DFT results

DFT-PBEsol predicts that a substitutional Hg impurity at the Al site (HgAl) (site 3 of 3) in Al5 Co2 Ni1 (R$\bar{3}$m) (5% Hg) has a DOS within ~0.4 eV of E$_F$ of 0.848 states/eV per atom, a spin polarization P close to the Fermi level of -45.74 %, a net spin magnetization integrated over the cell of 12.49 μB and a maximum atom-resolved spin moment of 1.292 μB. r²SCAN+rVV10 predicts that In substituting for Au in Pt2Au2Cu3 (P-1) (1 in 8) has a DOS within ~0.4 eV of E$_F$ of 0.388 states/eV per atom. LAK gives a substitutional Pt impurity at the Ni site (PtNi) in Mg5 Ni1 (P$\bar{6}$2m) (1 in 6) a DOS within ~0.4 eV of E$_F$ of 0.411 states/eV per atom. DFT-PBEsol predicts that Ce1 Ir2 Sn2 (Cmme) has a DOS within ~0.4 eV of E$_F$ of 1.935 states/eV per atom, a spin polarization P close to the Fermi level of 49.06 % and a maximum atom-resolved spin moment of 0.653 μB. DFT (LDA) gives a neutral vacancy on the N sublattice (v$_{\mathrm{N}}$) (next to 6 V) in C3 N3 V2 Zr4 (P3m1) (36-atom cell) a DOS within ~0.4 eV of E$_F$ of 0.447 states/eV per atom, a spin polarization P close to the Fermi level of 17.78 %, a net spin magnetization integrated over the cell of 2.979 μB and a maximum atom-resolved spin moment of 0.968 μB. TM gives a neutral vacancy on the Zn sublattice (VZn) (site 1 of 2) in ordered Hf$_{0.5}$Ti$_{0.5}$Ir$_2$Zn (P4/mmm) (32-atom cell) a DOS within ~0.4 eV of E$_F$ of 0.258 states/eV per atom. BEEF-vdW predicts that Zn substituting for Cu in YbCuSb (P63/mmc) (1 in 8) (remark: doubtful) has a DOS within ~0.4 eV of E$_F$ of 0.274 states/eV per atom. rVV10 predicts that Nb1 Pt1 S4 (P2/m) has a DOS within ~0.4 eV of E$_F$ of 0.523 states/eV per atom. DFT-PBEsol predicts that YSc5Rh3Pd3 (Imm2) has a DOS within ~0.4 eV of E$_F$ of 0.601 states/eV per atom, a G$_{Hill}$ of 37.09 GPa, an E$_{VRH}$ of 101.7 GPa, a frequency of the highest optical mode at Γ in the computed cell of 260.4 1/cm, an alloy formation enthalpy from the Fm$\bar{3}$m parent compounds Sc$_2$RhPd and Y$_2$RhPd of 15.19 meV atom⁻¹ and a ν$_H$ of 0.371. optPBE-vdW predicts that As2 La1 Mg1 Ni2 (C2/m) has a DOS within ~0.4 eV of E$_F$ of 0.477 states/eV per atom. r²SCAN-L gives Co3 Cu2 Mo2 Rh1 (C222) a DOS within ~0.4 eV of E$_F$ of 0.741 states/eV per atom. r²SCAN+SOC predicts that Bi1 Pd1 Se1 (P3m1) has a DOS within ~0.4 eV of E$_F$ of 0.448 states/eV per atom.